monoclinic BiCsSe2 (C2/c); r2SCAN+rVV10; weight loss as selenium in the first decomposition step 15.8 %
orthorhombic Al3SbSe4 (Pnma); r2SCAN+rVV10; weight loss as selenium in the first decomposition step 15.2 %